## Hf2AlN in Immm
DFT (PBEsol) results
V/N: 15.5 Å³/atom

## In2Al2PAs3 in Pmm2
DFT (r2SCAN) results
V/N: 24.8 Å³/atom

## ZnAu2Al in P4/mmm
PET-OMat-S (machine-learned potential) results
remark: doubtful: it relaxed to a cell whose proportions differ from the given one's by over 8%; without LO-TO splitting
highest optical phonon frequency at Γ: 233 cm^-1

## MoTaC2 in P3m1
DFT (PBEsol) results
formation energy from the elements: -0.01 eV/atom

## BaCdAu2Zn in F222
DFT (PBEsol) results
remark: doubtful: it relaxed to a cell whose proportions differ from the given one's by over 8%
mean density of states in a window of roughly ±0.2 eV centred on E_F: 0.426 states/eV per atom

## YRu2Ga2C in P4/mmm, using the YFe2Ga2C cell parameters
PET-OMat-S (machine-learned potential) results
remark: without LO-TO splitting
highest optical phonon frequency at Γ: 742 cm^-1

## Zn2SSe in R3m, +2% biaxial strain in the (0001) plane
r2SCAN-L results
V/N: 21.8 Å³/atom

## Ti2TeSe5 in Pm
DFT (r2SCAN) results
remark: doubtful: it includes the strain energy of another functional's geometry
ΔH_mix relative to TiSe3 (P21/m) and TiTe3 (P21/m): 0.319 meV/atom

## Mg3HgO4 in Pmmm
PET-OMAD-S (machine-learned potential) results
remark: without LO-TO splitting
highest optical phonon frequency at Γ: 567 cm^-1

## NaMgSb in F-43m
WC results
lowest Γ-point phonon frequency excluding acoustic modes (imaginary reported as negative): 182.1 cm^-1

## A15 trichromium silicide
hybrid DFT (HSE06) results
lowest Γ-point phonon frequency excluding acoustic modes (imaginary reported as negative): 222.9 cm^-1

## NS2O in P-1
PET-OMAD-S+D3(BJ) (machine-learned potential) results
V/N: 16.9 Å³/atom

## LaPd2Au4 in I4/mmm
hybrid DFT (HSE06) results
theoretical energy gap: 0.00 eV

## Mg2Sc2MoWO8 in C2/m, at 10 GPa
r2SCAN+D3(BJ)-ATM results
remark: not the ground state
largest on-site spin moment: 1.442 Bohr magnetons

## Cd3ZnS3Te in P3m1, +3% biaxial strain in the (0001) plane
Stillinger-Weber (force field) results
lowest Γ-point phonon frequency excluding acoustic modes (imaginary reported as negative): 48.02 cm^-1

## MgCdZn2S4 in Cm, +2.4% biaxial strain in the (001) plane
DFT (r2SCAN) results
theoretical energy gap: 2.37 eV